First-principles data

r2SCAN+rVV10//rev-vdW-DF2 predicts that the reaction Mo(C6H6)2* → Mo(cyclo[CCHCHCHCHCH])(C6H6)* + H* on Mo(321) precovered with 10.8 NH per nm² (1.67 nm² cell) (remark: the same calculation in rev-vdW-DF2 missed its lab check on clean surfaces' barriers) has an apparent activation energy relative to the gas-phase reactant of -0.07 eV.

optB88-vdW//rev-vdW-DF2 predicts that the reaction HCOOH* → HCO* + OH* on Ru(10-15) precovered with 2.4 Me-amd per nm² (1.69 nm² cell, Me-amd: N,N'-dimethylacetamidinate) (remark: the same calculation in rev-vdW-DF2 missed its lab check on clean surfaces' barriers; any barrier to entering the layer is left out) has an apparent activation energy relative to the gas-phase reactant of -0.66 eV.

RPBE//rev-vdW-DF2 predicts that CH3OH* → CH3O* + H* on Ir(211) with 1.6 hfac ligands per nm² preadsorbed (1.82 nm² cell, hfac: hexafluoroacetylacetonate) (remark: any barrier to entering the layer is left out) has an apparent activation energy relative to the gas-phase reactant of 0.02 eV.

r2SCAN+rVV10//rev-vdW-DF2 gives Rh(CH2CHCH2)3* → Rh(CH2CHCH2)2(CH2CHCH)* + H* on Rh(111) precovered with 10.2 O/nm² (1.57 nm² cell) (remark: the same calculation in rev-vdW-DF2 missed its lab check on clean surfaces' barriers; any barrier to entering the layer is left out; the slab's lower magnetic state isn't used) an apparent activation energy relative to the gas-phase reactant of -1.20 eV.